Computed values

VSn₂Se₅Te (P3m1) was studied in r2SCAN, where its total magnetic moment per atom equals 0.1 μB/atom. Ag₂RhSrF₈ (I4̄m2) (under 6 GPa pressure) was studied in PBEsol, where its total magnetic moment per atom equals 0.1 μB/atom. Within vdW-DF2, Ta₂Mo₂S₃Te₅ (P3m1) (at the lattice parameters of Mo₂V₂S₃Te₅) is found to have a total magnetic moment per atom of 0.1 μB/atom. Within PBEsol, austenite (Fe) (-0.5% [110] uniaxial strain) is found to have a total magnetic moment per atom of 0.4 μB/atom. Experimentally, Fe (fcc, Fm-3m) has a saturation moment per atom of 2.5 μB (film, metastable fcc, epitaxial, high-spin, lattice constant 3.65 A).